Calculated properties

compound, case, theory, remark, change in the cell's dipole moment on adsorption (positive if its positive end points outward) [e Å], zero-point correction to the adsorption energy [eV], "harmonic entropy of adsorption (250 °C, 1 bar) [J/(mol K)]"
"methyl-terminated amorphous SiO2 with residual OH (2.8 Si-CH3 and 1.4 OH per nm²), a model of SiOCH", "dicobalt hexacarbonyl tert-butylacetylene adsorbed, slab cell with a surface area of 1.45 nm²", r²SCAN+rVV10, one patch of a glass that a learned potential made; the slab may have a lower form, -0.12, 0.02, -204